Relaxed structures from a DFT study of W on Al's site in Al8SbAs7 (F-43m)

They can include metastable forms and reference structures, such as a clean host or a free molecule. Learned potentials proposed many of the starting structures, and made any amorphous part.

A periodic cell (Al63As56Sb8W, charge +2, atomic moments summing to 0.9 μB), relaxed in r2SCAN:
128
Lattice="-11.485 0 11.485 0 11.485 11.485 -11.485 11.485 0" pbc="T T T"
As -2.885 2.875 0.016
Sb -5.742 5.74 0.008
As -8.609 8.596 0.015
As -5.743 2.874 2.876
As -0.033 2.861 2.874
As -8.611 5.741 2.875
As -2.877 5.747 2.885
As -5.741 8.614 2.884
As -8.603 11.484 2.882
Al -4.319 4.307 4.311
Al -7.177 7.169 4.308
Al -10.09 10.02 4.343
Al -12.962 12.872 4.354
Sb -5.74 0.003 5.737
As -8.612 2.871 5.743
As -2.874 2.88 5.743
Sb -11.48 5.742 5.738
As -5.74 5.748 5.74
Sb -0.015 5.74 5.748
As -14.357 8.614 5.748
As -8.605 8.617 5.738
As -2.868 8.616 5.758
As -11.483 11.485 5.753
Sb -5.734 11.47 5.757
As -8.615 14.356 5.77
Al -7.173 4.309 7.158
Al -10.002 7.248 7.233
Al -4.31 7.174 7.176
Al -12.922 10.049 7.18
Al -10.055 12.914 7.196
Al -15.726 12.967 7.235
Al -7.242 9.992 7.254
Al -12.98 15.726 7.256
As -5.737 2.88 8.6
As -8.603 5.748 8.599
As -14.358 5.754 8.613
As -2.869 5.754 8.619
As -17.218 8.612 8.613
As -11.493 8.619 8.612
As -5.73 8.614 8.618
As -0.01 8.631 8.632
As -14.353 11.478 8.614
As -8.615 11.49 8.623
As -2.854 11.474 8.631
As -11.479 14.355 8.623
As -5.744 14.357 8.615
As -8.613 17.225 8.614
Al -10.1 4.369 9.998
Al -12.925 7.188 10.044
Al -7.244 7.252 9.991
Al -15.785 10.047 10.045
Al -9.998 9.995 9.993
Al -18.601 12.864 9.992
Al -12.976 12.973 9.993
Al -15.717 15.723 9.99
Al -4.32 10.064 10.06
Al -7.177 12.923 10.053
Al -10.047 15.792 10.054
Al -12.906 18.649 10.061
As -8.621 2.849 11.418
Sb -5.755 5.727 11.466
As -11.484 5.765 11.482
As -14.354 8.618 11.477
As -8.614 8.623 11.489
As -2.857 8.627 11.47
As -17.211 11.485 11.484
Sb -11.482 11.489 11.489
As -5.752 11.489 11.486
Sb -22.902 11.578 11.536
As -14.347 14.355 11.49
As -8.614 14.356 11.479
As -11.482 17.217 11.486
Al -12.959 4.366 12.873
Al -10.056 7.201 12.914
Al -18.615 10.015 12.877
Al -7.178 10.058 12.92
Al -15.77 12.912 12.914
Al -4.337 12.921 12.917
Al -12.912 15.791 12.92
Al -10.048 18.63 12.917
Al -15.73 7.244 12.967
Al -12.976 9.994 12.974
Al -9.989 12.982 12.98
W -21.405 13.065 13.036
Al -18.71 15.744 13.033
Al -7.242 15.727 12.978
Al -15.736 18.719 12.986
Al -12.994 21.453 13.025
As -2.883 11.495 14.346
As -8.622 5.764 14.355
As -11.481 8.622 14.359
As -5.748 8.612 14.352
As -14.347 11.489 14.358
As -8.615 11.481 14.355
As -17.204 14.348 14.354
As -11.49 14.354 14.356
As -14.359 17.22 14.351
As -11.47 20.083 14.352
Al -12.976 7.252 15.734
Al -15.717 9.995 15.734
Al -7.24 12.976 15.73
Al -9.992 15.727 15.728
Al -12.995 18.715 15.736
Al -15.74 21.461 15.737
Al -10.047 10.056 15.793
Al -12.915 12.922 15.793
Al -18.688 13.021 15.772
Al -21.435 15.754 15.76
Al -15.791 15.803 15.801
Al -18.651 18.664 15.801
As -8.614 8.611 17.222
As -11.483 11.486 17.218
As -14.359 14.356 17.222
As -17.227 17.228 17.227
Al -10.052 12.916 18.635
Al -12.907 10.063 18.652
Al -15.725 12.987 18.731
Al -12.996 15.745 18.712
Al -18.65 15.804 18.669
Al -21.466 18.728 18.729
Al -15.797 18.659 18.656
Al -18.71 21.459 18.711
As -8.619 11.487 20.084
As -11.475 14.357 20.08
Al -12.999 13.029 21.463
Al -15.738 15.744 21.467
Al -18.709 18.713 21.467
Al -21.429 21.453 21.472

A periodic cell (Al31As28Sb4W, charge +3), relaxed in HSE06:
64
Lattice="0 11.485 0 -11.485 0 0 0 0 11.485" pbc="T T T"
As -2.888 2.859 0.011
As -8.627 8.598 0.012
Sb -11.381 0.105 0.065
Al -4.319 1.423 1.435
Al -1.494 4.373 1.362
Al -10.064 7.167 1.435
Al -7.113 9.992 1.362
Al -4.251 7.235 1.485
W -9.932 1.553 1.59
Al -7.209 4.278 1.564
Al -1.518 9.969 1.55
As -0.047 2.858 2.847
As -8.628 11.439 2.847
As -2.885 0.008 2.869
As -5.717 2.872 2.869
As -2.883 5.738 2.875
As -8.614 5.769 2.869
As -11.478 8.601 2.868
As -5.748 8.603 2.875
Al -7.218 1.557 4.264
Al -9.929 4.268 4.264
Al -4.313 4.317 4.322
Al -7.169 7.173 4.322
Al -1.512 7.237 4.252
Al -4.249 9.974 4.252
Al -1.496 1.368 4.377
Al -10.118 9.991 4.377
As -2.882 2.874 5.745
As -5.742 5.744 5.742
Sb -0.021 5.718 5.718
As -8.612 8.604 5.745
Sb -5.769 11.466 5.718
As -8.619 2.867 5.76
As -2.876 8.61 5.751
As -0.008 11.479 5.761
Al -10.059 1.427 7.164
Al -4.264 1.482 7.226
Al -7.17 4.316 7.165
Al -1.507 4.25 7.238
Al -10.005 7.222 7.226
Al -4.315 7.171 7.17
Al -7.236 9.979 7.238
Al -1.444 10.042 7.174
As -8.621 0.017 8.601
As -11.469 2.865 8.601
As -5.753 2.875 8.606
As -8.611 5.734 8.606
As -2.869 5.757 8.608
As -5.729 8.617 8.608
As -0.014 8.622 8.619
As -2.864 11.472 8.619
Al -1.532 1.558 9.945
Al -9.929 9.954 9.945
Al -7.112 1.364 10
Al -4.244 4.251 9.962
Al -10.122 4.375 10
Al -7.235 7.242 9.962
Al -1.44 7.18 10.044
Al -4.306 10.046 10.044
As -8.672 2.814 11.475
Sb -5.763 5.723 11.461
As -0.007 5.764 11.48
As -2.855 8.631 11.471
As -5.722 11.479 11.48

A periodic cell (Al31As28Sb4W, charge +2, net moment 1 μB), relaxed in HSE06:
64
Lattice="0 11.485 0 -11.485 0 0 0 0 11.485" pbc="T T T"
As -2.894 2.865 0.005
As -8.622 8.593 0.005
Al -4.323 1.422 1.426
Al -1.479 4.345 1.375
Al -10.065 7.165 1.426
Al -7.141 10.008 1.375
Al -7.24 4.248 1.543
Al -4.26 7.227 1.481
Al -1.506 9.982 1.524
W -9.946 1.54 1.552
As -2.888 0.001 2.86
As -5.734 2.861 2.865
As -0.033 2.863 2.878
As -2.883 5.73 2.869
As -8.626 5.754 2.865
As -5.756 8.604 2.869
As -0.002 8.599 2.86
As -8.625 11.452 2.878
Al -1.512 7.232 4.246
Al -4.256 9.976 4.246
Al -1.49 1.383 4.348
Al -7.226 1.529 4.268
Al -9.959 4.263 4.269
Al -4.322 4.308 4.311
Al -7.179 7.165 4.311
Al -10.105 9.996 4.348
As -2.887 2.869 5.735
As -5.749 5.739 5.735
Sb -0.021 5.733 5.733
As -8.618 8.6 5.736
As -2.881 8.606 5.743
Sb -5.755 11.467 5.732
As -0.013 11.474 5.744
As -8.622 2.866 5.759
Al -10.067 1.421 7.161
Al -4.261 1.485 7.23
Al -1.516 4.249 7.229
Al -7.175 4.312 7.168
Al -10.002 7.227 7.231
Al -4.321 7.167 7.166
Al -7.238 9.972 7.229
Al -1.446 10.042 7.168
As -8.624 -0.001 8.591
As -5.753 2.873 8.603
As -0.004 2.863 8.591
As -8.615 5.734 8.603
As -2.881 5.75 8.608
As -5.738 8.606 8.608
As -0.015 8.618 8.614
As -2.87 11.472 8.614
Al -7.13 1.368 9.994
Al -1.529 1.538 9.965
Al -4.255 4.247 9.977
Al -10.119 4.357 9.994
Al -7.24 7.232 9.976
Al -1.444 7.174 10.039
Al -9.949 9.959 9.965
Al -4.313 10.043 10.039
As -8.674 2.813 11.419
Sb -11.415 0.072 11.476
Sb -5.774 5.713 11.468
As -0.012 5.754 11.475
As -2.863 8.625 11.468
As -5.733 11.476 11.475

A periodic cell (Al31As28Sb4W, charge +1, net moment 2 μB), relaxed in HSE06:
64
Lattice="0 11.485 0 -11.485 0 0 0 0 11.485" pbc="T T T"
Sb -11.458 0.028 0.006
As -2.887 2.869 0.001
As -8.617 8.599 0.001
Al -4.319 1.427 1.429
Al -1.469 4.337 1.395
Al -10.059 7.167 1.429
Al -7.15 10.017 1.395
Al -7.23 4.256 1.504
Al -4.251 7.235 1.483
Al -1.499 9.987 1.51
W -9.965 1.521 1.561
As -2.882 0.004 2.866
As -5.733 2.874 2.863
As -0.045 2.889 2.889
As -2.88 5.74 2.872
As -8.613 5.753 2.863
As -11.483 8.604 2.866
As -5.746 8.606 2.873
As -8.597 11.441 2.889
Al -1.501 7.235 4.249
Al -4.251 9.985 4.249
Al -1.476 1.402 4.342
Al -7.224 1.521 4.259
Al -9.965 4.262 4.259
Al -4.318 4.31 4.311
Al -7.177 7.168 4.311
Al -10.084 10.01 4.342
As -2.883 2.874 5.742
As -5.745 5.741 5.74
Sb -0.006 5.743 5.738
As -8.612 8.603 5.742
As -2.875 8.611 5.747
Sb -5.743 11.48 5.738
As -0.006 11.48 5.745
As -8.617 2.869 5.752
Al -10.06 1.427 7.168
Al -4.255 1.492 7.241
Al -7.175 4.311 7.172
Al -1.501 4.253 7.231
Al -9.994 7.231 7.241
Al -4.315 7.171 7.172
Al -7.234 9.985 7.231
Al -1.438 10.048 7.174
As -8.613 0.005 8.597
As -11.481 2.873 8.597
As -5.752 2.874 8.61
As -8.612 5.734 8.61
As -2.873 5.751 8.61
As -5.736 8.613 8.61
As -0.008 8.62 8.619
As -2.866 11.478 8.619
Al -7.158 1.404 10.024
Al -1.503 1.526 9.978
Al -10.083 4.328 10.024
Al -4.255 4.252 9.983
Al -7.234 7.231 9.983
Al -9.96 9.983 9.978
Al -1.438 7.176 10.05
Al -4.31 10.048 10.05
As -8.623 2.863 11.46
Sb -5.746 5.74 11.476
As -0.004 5.747 11.477
As -2.863 8.623 11.477
As -5.739 11.482 11.477

A periodic cell (Al31As28Sb4W, net moment 3 μB), relaxed in HSE06:
64
Lattice="0 11.485 0 -11.485 0 0 0 0 11.485" pbc="T T T"
As -2.879 2.867 0.005
As -0.005 5.733 0
As -8.619 8.607 0.005
As -5.753 11.482 0
Sb -11.438 0.049 0.055
Al -4.32 1.424 1.431
Al -1.438 4.298 1.435
Al -10.062 7.167 1.431
Al -7.188 10.048 1.435
W -9.865 1.622 1.487
Al -7.223 4.263 1.479
Al -4.242 7.244 1.488
Al -1.482 10.004 1.504
As -0.052 2.813 2.9
As -5.753 2.862 2.863
As -8.624 5.733 2.863
As -2.883 5.73 2.87
As -5.756 8.604 2.87
As -0.003 8.602 2.874
As -8.673 11.434 2.9
As -2.884 11.483 2.874
Al -7.26 1.484 4.24
Al -10.002 4.227 4.24
Al -1.505 7.226 4.249
Al -4.26 9.981 4.249
Al -1.473 1.408 4.348
Al -4.328 4.299 4.308
Al -7.187 7.158 4.308
Al -10.078 10.013 4.348
As -8.621 2.865 5.747
As -2.892 2.874 5.746
As -5.748 5.738 5.739
Sb -0.003 5.738 5.738
As -8.612 8.594 5.746
Sb -5.748 11.483 5.738
As -2.877 8.609 5.75
As -0.015 11.472 5.754
Al -10.062 1.424 7.168
Al -4.248 1.491 7.237
Al -1.505 4.248 7.231
Al -7.18 4.306 7.169
Al -9.996 7.238 7.237
Al -4.318 7.168 7.175
Al -7.238 9.981 7.231
Al -1.441 10.045 7.187
As -8.615 0.001 8.6
As -5.734 2.875 8.593
As 0 2.872 8.6
As -8.611 5.753 8.593
As -2.873 5.75 8.614
As -5.736 8.614 8.614
As -0.008 8.617 8.629
As -2.87 11.478 8.629
Al -7.143 1.414 10.003
Al -1.481 1.501 10.002
Al -4.25 4.247 9.988
Al -10.072 4.343 10.003
Al -7.239 7.236 9.989
Al -9.985 10.006 10.002
Al -1.438 7.171 10.063
Al -4.315 10.049 10.063
As -8.533 2.953 11.334
Sb -5.729 5.757 11.475
As -2.858 8.628 11.484

A periodic cell (Al31As28Sb4W, charge -1, net moment 2 μB), relaxed in HSE06:
64
Lattice="0 11.485 0 -11.485 0 0 0 0 11.485" pbc="T T T"
As -2.874 2.868 0.009
Sb -5.737 5.749 0.007
As -8.619 8.612 0.009
Sb -11.413 0.075 0.094
Al -4.319 1.425 1.432
Al -1.427 4.288 1.443
Al -10.061 7.167 1.432
Al -7.197 10.058 1.442
W -9.834 1.648 1.459
Al -7.236 4.252 1.501
Al -4.24 7.245 1.488
Al -1.474 10.013 1.481
As -0.023 2.815 2.863
As -5.755 2.854 2.878
As -8.633 5.731 2.878
As -2.88 5.731 2.868
As -5.755 8.605 2.868
As -0.007 8.604 2.869
As -8.669 11.461 2.865
As -2.883 11.479 2.869
Al -7.271 1.461 4.246
Al -10.027 4.216 4.246
Al -1.5 7.222 4.249
Al -4.264 9.986 4.249
Al -1.455 1.432 4.312
Al -4.327 4.296 4.309
Al -7.19 7.159 4.31
Al -10.055 10.03 4.314
As -2.883 2.877 5.742
As -5.751 5.735 5.741
As -8.609 8.602 5.743
As -2.88 8.607 5.745
As -0.01 11.477 5.731
Sb -5.742 0.002 5.754
As -8.62 2.867 5.752
Sb 0.001 5.745 5.754
Al -10.066 1.421 7.166
Al -4.239 1.495 7.236
Al -1.503 4.244 7.237
Al -7.184 4.302 7.174
Al -9.991 7.248 7.237
Al -4.32 7.167 7.175
Al -7.242 9.983 7.237
Al -1.437 10.05 7.169
As -5.736 2.867 8.598
As -0.014 2.856 8.606
As -2.88 5.744 8.619
As -8.619 5.75 8.598
As -5.742 8.606 8.619
As -0.011 8.618 8.616
As -8.63 11.472 8.606
As -2.869 11.476 8.615
Al -7.159 1.402 10.009
Al -1.478 1.463 10.027
Al -4.257 4.239 9.999
Al -10.084 4.327 10.009
Al -7.247 7.229 9.999
Al -10.024 10.009 10.028
Al -1.436 7.172 10.056
Al -4.314 10.05 10.056
As -8.512 2.974 11.323
As -0.008 5.736 11.483
As -2.86 8.626 11.475
As -5.75 11.478 11.483

A periodic cell (Al31As28Sb4W, charge -1, net moment 4 μB), relaxed in HSE06 with forces of up to 0.15 eV/Å left:
64
Lattice="0 11.485 0 -11.485 0 0 0 0 11.485" pbc="T T T"
Sb -11.353 0.134 0.116
Sb -5.78 5.706 0.057
Al -4.313 1.423 1.432
Al -1.449 4.285 1.436
Al -10.063 7.172 1.432
Al -7.201 10.037 1.437
Al -7.334 4.152 1.514
Al -4.25 7.236 1.473
Al -1.444 10.042 1.455
W -9.724 1.761 1.622
As -0.091 2.84 2.933
As -5.737 2.856 2.866
As -8.63 5.749 2.867
As -2.879 5.741 2.864
As -5.745 8.608 2.864
As -0.015 8.611 2.86
As -8.646 11.395 2.934
As -2.875 11.471 2.86
Al -7.303 1.505 4.194
Al -9.981 4.183 4.194
Al -1.485 1.409 4.343
Al -4.317 4.298 4.298
Al -7.188 7.169 4.298
Al -1.491 7.22 4.251
Al -10.077 10.001 4.343
Al -4.266 9.995 4.251
Sb -5.756 0.033 5.723
As -2.897 2.873 5.748
Sb -11.453 5.73 5.724
As -5.75 5.736 5.731
As -8.613 8.589 5.748
As -2.88 8.606 5.74
As -0.021 11.466 5.747
As -8.618 2.869 5.754
Al -10.062 1.424 7.163
Al -4.246 1.488 7.242
Al -7.183 4.303 7.175
Al -1.497 4.257 7.216
Al -9.998 7.24 7.242
Al -4.32 7.167 7.176
Al -7.23 9.989 7.217
Al -1.447 10.039 7.187
As -5.728 2.878 8.595
As -0.019 2.858 8.59
As -2.878 5.741 8.618
As -8.608 5.758 8.595
As -5.745 8.608 8.618
As -0.007 8.624 8.633
As -8.628 11.467 8.59
As -2.862 11.479 8.632
Al -7.15 1.402 9.975
Al -1.45 1.46 10.028
Al -10.084 4.336 9.975
Al -4.27 4.255 10.012
Al -7.232 7.216 10.012
Al -10.026 10.036 10.028
Al -1.44 7.171 10.058
Al -4.316 10.046 10.058
As -8.526 2.96 11.242
As -2.876 2.853 11.475
As -0.009 5.727 11.482
As -8.633 8.611 11.475
As -2.856 8.63 11.482
As -5.759 11.477 11.482

A periodic cell (Al31As28Sb4W, charge -2, net moment 3 μB), relaxed in HSE06 with forces of up to 0.14 eV/Å left:
64
Lattice="0 11.485 0 -11.485 0 0 0 0 11.485" pbc="T T T"
As -5.748 0.011 0.002
As -11.479 5.742 0.004
As -2.85 8.637 0.017
Sb -11.268 0.216 0.176
Sb -5.9 5.583 0.185
Al -4.286 1.437 1.435
Al -1.469 4.313 1.43
Al -10.057 7.214 1.434
Al -4.29 7.202 1.445
Al -7.184 10.039 1.437
Al -1.411 10.079 1.449
W -9.624 1.901 1.741
Al -7.588 3.919 1.768
As -0.154 2.84 2.913
As -5.657 2.868 2.89
As -2.873 5.774 2.874
As -8.615 5.863 2.887
As -5.719 8.624 2.87
As -0.018 8.628 2.87
As -8.645 11.388 2.917
As -2.868 11.472 2.867
Al -9.79 4.008 3.98
Al -7.379 1.61 4.098
Al -4.285 4.321 4.319
Al -7.165 7.217 4.323
Al -1.45 7.206 4.283
Al -4.255 10.01 4.273
Al -1.502 1.417 4.361
Al -10.065 10.005 4.35
Sb -11.356 5.642 5.629
Sb -5.789 0.075 5.682
As -5.735 5.757 5.747
As -0.004 0.001 5.754
As -8.589 2.885 5.803
As -2.884 2.892 5.775
As -8.605 8.61 5.772
As -2.856 8.613 5.755
Al -10.047 1.444 7.181
Al -4.246 1.48 7.236
Al -7.167 4.325 7.201
Al -1.467 4.309 7.196
Al -10.021 7.222 7.214
Al -4.299 7.185 7.195
Al -7.194 9.999 7.218
Al -1.431 10.053 7.202
As -5.703 2.891 8.599
As -0.023 2.883 8.585
As -8.601 5.789 8.6
As -2.873 5.752 8.634
As -11.478 8.637 8.645
As -5.733 8.605 8.643
As -8.609 11.466 8.586
As -2.842 0.007 8.653
Al -7.136 1.409 9.959
Al -10.079 4.353 9.962
Al -1.416 1.477 10.055
Al -4.306 4.304 10.052
Al -7.187 7.179 10.061
Al -1.437 7.19 10.065
Al -10.014 10.067 10.051
Al -4.298 10.05 10.069
As -8.547 2.937 11.198
As -2.875 2.878 11.463
As -8.61 8.621 11.467

A periodic cell (Al31As28Sb4W, charge -3), relaxed in HSE06:
64
Lattice="0 11.485 0 -11.485 0 0 0 0 11.485" pbc="T T T"
Sb -11.242 0.244 0.042
As -0.096 5.798 0.04
As -2.826 8.66 0
As -5.688 11.39 0.04
Sb -5.869 5.617 0.214
W -9.315 2.172 0.763
Al -4.299 1.43 1.436
Al -10.056 7.187 1.437
Al -1.358 10.128 1.406
Al -1.433 4.298 1.49
Al -4.25 7.236 1.476
Al -7.187 10.053 1.491
Al -7.54 3.946 1.832
As -8.637 0.212 2.628
As -11.274 2.849 2.629
As -2.814 0.026 2.851
As -2.878 5.764 2.901
As -5.722 8.608 2.901
As -11.46 8.672 2.851
As -5.662 2.836 2.967
As -8.65 5.824 2.967
Al -7.267 1.446 4.223
Al -1.292 1.524 4.166
Al -10.039 4.219 4.223
Al -1.464 7.266 4.239
Al -4.22 10.022 4.239
Al -9.962 10.194 4.167
Al -4.294 4.326 4.361
Al -7.16 7.192 4.361
As -11.465 0.021 5.676
As -8.608 2.878 5.744
As -2.813 2.863 5.692
As -2.878 8.608 5.745
As -8.624 8.673 5.692
As -5.777 5.71 5.797
Sb -0.01 5.75 5.755
Sb -5.736 11.476 5.756
Al -1.421 10.066 7.131
Al -10.06 1.426 7.16
Al -4.255 1.544 7.234
Al -1.547 4.274 7.242
Al -9.943 7.231 7.235
Al -4.331 7.155 7.19
Al -7.212 9.939 7.242
Al -7.207 4.278 7.3
As -0.109 2.813 8.559
As -0.047 8.584 8.577
As -8.673 11.377 8.559
As -2.902 11.44 8.578
As -5.839 2.718 8.693
As -8.769 5.646 8.693
As -2.96 5.708 8.667
As -5.778 8.526 8.667
Al -1.517 1.4 10.004
Al -4.403 4.195 10.036
Al -7.292 7.083 10.037
Al -1.486 7.169 10.034
Al -10.086 9.969 10.003
Al -4.318 10 10.034
Al -7.672 0.98 10.528
Al -10.502 3.817 10.524
As -7.998 3.486 10.845
As -2.874 2.873 11.477
As -8.613 8.613 11.477

A periodic cell (Al31As28Sb4W, charge -1), relaxed in HSE06:
64
Lattice="0 11.485 0 -11.485 0 0 0 0 11.485" pbc="T T T"
As -5.745 0 0.009
As -2.873 2.875 0.008
As 0 5.74 0.009
Sb -5.722 5.763 0.01
As -8.611 8.613 0.008
Sb -11.444 0.041 0.052
Al -4.312 1.434 1.437
Al -10.052 7.173 1.437
W -9.937 1.549 1.506
Al -7.22 4.265 1.501
Al -1.436 4.297 1.453
Al -4.231 7.254 1.501
Al -7.189 10.05 1.453
Al -1.484 10.001 1.486
As -8.624 0.01 2.881
As -2.87 0.01 2.874
As -11.476 2.861 2.881
As -5.732 2.875 2.882
As -8.611 5.753 2.882
As -2.868 5.75 2.876
As -11.475 8.616 2.874
As -5.736 8.618 2.876
Al -1.437 1.446 4.317
Al -7.244 1.492 4.26
Al -9.993 4.241 4.26
Al -4.307 4.313 4.313
Al -7.172 7.178 4.313
Al -1.486 7.241 4.255
Al -10.039 10.049 4.317
Al -4.244 9.999 4.255
As -11.481 0.004 5.744
As -2.866 2.888 5.746
As -5.737 5.748 5.747
As -8.598 8.619 5.746
Sb -5.723 0.017 5.758
As -8.607 2.878 5.762
Sb -11.468 5.762 5.758
As -2.866 8.62 5.753
Al -10.053 1.433 7.181
Al -4.231 1.507 7.248
Al -7.172 4.314 7.18
Al -1.48 4.256 7.242
Al -4.306 7.179 7.182
Al -9.979 7.254 7.248
Al -7.23 10.005 7.242
Al -1.425 10.061 7.178
As -8.613 0.007 8.618
As -2.864 0 8.618
As -11.479 2.873 8.618
As -5.735 2.881 8.614
As -8.605 5.75 8.614
As -2.863 5.754 8.62
As -5.731 8.622 8.62
As 0 8.621 8.618
Al -7.165 1.436 10.047
Al -1.484 1.484 10.014
Al -10.049 4.32 10.047
Al -4.244 4.253 10.001
Al -7.233 7.242 10.001
Al -10.002 10.001 10.014
Al -1.421 7.177 10.063
Al -4.308 10.065 10.063
As -8.576 2.909 11.456
As -2.861 8.625 11.474

A periodic cell (Al31As28Sb4W, charge -1, net moment 4 μB), relaxed in HSE06:
64
Lattice="0 11.485 0 -11.485 0 0 0 0 11.485" pbc="T T T"
As -5.735 0.007 0.008
As -2.868 2.89 0.012
As -11.478 5.751 0.008
Sb -5.73 5.756 0.002
As -8.595 8.618 0.012
As -2.855 8.63 0.001
Sb -11.447 0.038 0.055
Al -4.301 1.436 1.439
Al -1.441 4.338 1.447
Al -10.05 7.184 1.439
Al -7.148 10.044 1.447
Al -7.238 4.247 1.47
Al -4.239 7.247 1.49
Al -1.474 10.011 1.501
W -9.904 1.581 1.568
As -2.868 0.008 2.886
As -5.743 2.873 2.87
As -0.107 2.903 2.895
As -8.613 5.742 2.87
As -2.886 5.759 2.876
As -11.477 8.618 2.886
As -5.726 8.6 2.876
As -8.583 11.379 2.895
Al -7.247 1.468 4.235
Al -10.018 4.239 4.235
Al -1.44 1.446 4.325
Al -4.312 4.31 4.314
Al -7.176 7.173 4.314
Al -1.494 7.237 4.257
Al -10.039 10.045 4.325
Al -4.248 9.991 4.257
As -11.475 0.011 5.738
As -8.617 2.869 5.736
As -5.741 5.744 5.746
Sb -5.733 0.009 5.755
As -2.88 2.878 5.754
Sb -11.476 5.753 5.755
As -8.607 8.605 5.754
As -2.859 8.626 5.765
Al -10.05 1.435 7.186
Al -4.239 1.508 7.246
Al -7.177 4.308 7.174
Al -1.492 4.251 7.242
Al -9.978 7.247 7.246
Al -4.308 7.177 7.183
Al -7.234 9.993 7.242
Al -1.414 10.071 7.181
As -8.6 0.013 8.624
As -2.853 0.01 8.625
As -11.473 2.885 8.624
As -5.735 2.874 8.601
As -8.612 5.751 8.601
As -2.86 5.76 8.627
As -11.476 8.633 8.625
As -5.726 8.625 8.627
Al -1.466 1.5 10.026
Al -4.252 4.25 9.991
Al -7.235 7.234 9.991
Al -9.985 10.019 10.026
Al -7.156 1.449 10.058
Al -10.037 4.33 10.058
Al -1.418 7.187 10.067
Al -4.299 10.068 10.067
As -8.565 2.92 11.387

A periodic cell (Al31As28Sb4W, charge -2, net moment 5 μB), relaxed in HSE06:
64
Lattice="0 11.485 0 -11.485 0 0 0 0 11.485" pbc="T T T"
As -2.844 8.643 0.005
Sb -5.822 5.66 0.106
Sb -11.284 0.202 0.189
Al -4.306 1.433 1.433
Al -1.478 4.34 1.44
Al -10.055 7.182 1.432
Al -7.154 10.023 1.446
Al -7.433 4.053 1.543
Al -4.26 7.232 1.467
Al -1.415 10.07 1.455
W -9.683 1.832 1.766
As -5.736 2.85 2.876
As -0.175 2.918 2.912
As -8.634 5.755 2.87
As -2.893 5.777 2.877
As -5.718 8.599 2.876
As -0.002 8.621 2.868
As -8.568 11.35 2.913
As -2.869 11.48 2.867
Al -7.287 1.473 4.201
Al -9.991 4.158 4.162
Al -1.471 1.441 4.328
Al -4.32 4.307 4.297
Al -7.181 7.168 4.298
Al -1.476 7.229 4.263
Al -10.038 10.029 4.32
Al -4.246 9.995 4.26
As -11.481 0.006 5.731
As -8.611 2.866 5.744
As -2.895 2.887 5.749
Sb -11.432 5.732 5.733
As -5.743 5.745 5.74
As -8.601 8.597 5.745
Sb -5.728 0.028 5.755
As -2.855 8.619 5.762
Al -10.05 1.436 7.174
Al -7.184 4.306 7.171
Al -1.501 4.272 7.219
Al -4.307 7.177 7.183
Al -9.991 7.267 7.25
Al -7.218 9.976 7.228
Al -1.417 10.068 7.19
Al -4.213 1.499 7.26
As -5.715 2.886 8.584
As -0.016 2.88 8.591
As -8.602 5.776 8.585
As -2.875 5.758 8.632
As -5.726 8.606 8.638
As -8.606 11.469 8.592
As -2.821 0.011 8.658
As -11.474 8.661 8.653
Al -7.143 1.428 9.983
Al -10.057 4.341 9.984
Al -4.285 4.273 10.019
Al -7.213 7.2 10.025
Al -1.409 1.48 10.074
Al -1.425 7.193 10.062
Al -10.006 10.074 10.073
Al -4.293 10.062 10.063
As -8.595 2.889 11.237
As -5.746 0.004 11.48
As -2.878 2.881 11.477
As -11.484 5.74 11.48
As -8.604 8.612 11.481

A periodic cell (Al31As28Sb4W, charge +3), relaxed in DD-RSH-CAM:
64
Lattice="0 11.485 0 -11.485 0 0 0 0 11.485" pbc="T T T"
As -2.888 2.858 0.012
As -8.628 8.598 0.012
Sb -11.374 0.112 0.07
Al -4.32 1.422 1.435
Al -1.494 4.372 1.362
Al -10.064 7.166 1.435
Al -7.114 9.993 1.362
Al -4.25 7.236 1.485
Al -1.516 9.971 1.549
W -9.926 1.56 1.598
Al -7.212 4.274 1.564
As -0.051 2.858 2.848
As -8.628 11.435 2.848
As -2.885 0.009 2.868
As -5.717 2.872 2.869
As -2.883 5.738 2.875
As -8.614 5.769 2.869
As -11.477 8.602 2.868
As -5.748 8.603 2.875
Al -7.221 1.557 4.26
Al -9.93 4.265 4.26
Al -4.314 4.317 4.322
Al -7.169 7.172 4.322
Al -1.512 7.238 4.251
Al -4.248 9.974 4.251
Al -1.496 1.369 4.377
Al -10.117 9.991 4.377
As -2.883 2.874 5.745
As -5.742 5.744 5.742
Sb -0.021 5.716 5.717
As -8.612 8.603 5.745
Sb -5.77 11.465 5.717
As -8.619 2.867 5.76
As -2.876 8.61 5.751
As -0.008 11.478 5.761
Al -10.059 1.427 7.163
Al -4.264 1.482 7.226
Al -1.507 4.249 7.239
Al -7.17 4.316 7.165
Al -10.004 7.222 7.226
Al -4.316 7.171 7.169
Al -7.237 9.979 7.239
Al -1.444 10.042 7.174
As -8.621 0.018 8.601
As -11.468 2.865 8.601
As -5.753 2.875 8.606
As -8.611 5.733 8.606
As -2.868 5.758 8.607
As -5.728 8.618 8.607
As -0.015 8.622 8.619
As -2.864 11.471 8.618
Al -1.532 1.557 9.945
Al -9.929 9.955 9.945
Al -7.113 1.366 10.001
Al -4.243 4.25 9.96
Al -10.12 4.374 10.001
Al -7.236 7.244 9.96
Al -1.44 7.18 10.044
Al -4.306 10.046 10.044
As -8.673 2.814 11.471
Sb -5.764 5.722 11.461
As -0.007 5.764 11.48
As -2.854 8.632 11.47
As -5.722 11.479 11.48
